DFT results

We ran GW (G₀W₀@r²SCAN) on Ge2SSe3 (Cm) (-3.6% biaxial strain parallel to (001), zero out-of-plane strain) and found that its calculated minimum direct band gap is 2.590 eV.
We ran PBEsol on Zr2Ru3Sn (P-3m1) and found that its volume is 16.6 Å3/atom.